Compound; Symmetry; Functional; Remark; ΔE_mix vs. I4/m Ag4In and I4/m Ag4Sn [meV atom⁻¹]
intermetallic Ag12InSn2; I4/m; LDA; doubtful: it includes the strain energy of another functional's geometry; -2.583